Simulation summary

Formula, Case, Theory, Remark, Hafnium 4f binding energy minus its average over the interior of the amorphous HfO2 lacking the defect [eV]
a-HfO2 on a-SiO2, Hf atom (bonded to 5 O at 1.94 to 2.12 Å; 3.2 Å from the defect's centre; 1.4 Å into the amorphous HfO2 from the interface) at an O vacancy with added 2 H (charge +4; 0.3 Å into the amorphous HfO2 from the interface) in a stack, HSE06 ΔSCF, atoms' shifts narrowly missed their lab check; one small model of the interface; includes a wider rearrangement of the stack; an unsure alignment; the passivant doesn't stay bonded at the defect; the frozen core made Hf's shifts 21% too large in test molecules, 1.27